| formula | symmetry | case | method | remark | top optical phonon [cm⁻¹] |
|---|---|---|---|---|---|
| HfZr3S8 | Amm2 | - | MACE-MPA-0+D3(BJ) (machine-learned potential) | without LO-TO splitting | 339 |
| ZnAu2PbSn2 | R3m | - | MACE-MPA-0 (machine-learned potential) | without LO-TO splitting | 129 |
| MgHg4Se2Te3 | I-4m2 | - | PET-MAD-S 1.6 (machine-learned potential) | without LO-TO splitting | 268 |
| rhodium dioxide | - | two-dimensional crystal, both in-plane lattice constants changed by -1% | PBE | without LO-TO splitting | 541 |
| NbRe | Cmmm | - | r2SCAN | without LO-TO splitting | 241 |
| CoFe | Pm-3m | external pressure of 6 GPa | EAM (force field) | without LO-TO splitting | 306 |
| VS2 | - | sheet, +1.5% uniaxial strain in its plane, at right angles to a shortest lattice vector | SevenNet-0 (machine-learned potential) | without LO-TO splitting | 344 |
| ordered GaP0.5As0.5 | P-4m2 | +0.5% isotropic strain within the (100) plane | r2SCAN | without LO-TO splitting | 364 |